crystal; system; functional; result
film of D022 NbGa3(112) on rock-salt NdN(100); -; r2SCAN+rVV10; "minimum distance across the interface d_min 2.00 Å; interface dipole 1.76 eV"
Si substituting for Al, Ga or In at the In0.5Al0.5P/In0.5Ga0.5P(001) interface; 1.55×10¹⁴ per cm²; HSE06; "energy at the In site in bulk In0.5Ga0.5P relative to the main interface site -0.01 eV; relative energy for In-site substitution in the fourth In0.5Ga0.5P atomic layer (main interface site = 0) 0.00 eV; energy for In-site substitution in the second In0.5Ga0.5P atomic layer with respect to the main interfacial site -0.01 eV; energy at the In site in bulk In0.5Al0.5P relative to the main interface site 0.15 eV"